First-principles data

r2SCAN run on CaAl₄S₇ (#31) finished: high-frequency dielectric constant = 4.13, ε0 − ε∞ = 3.32, index of refraction (n) = 2.03, optical anisotropy Δn = 0.038, electronic zero-frequency reflectivity R(0) = 0.116, electronic polarisability = 35.0 Å³ per formula unit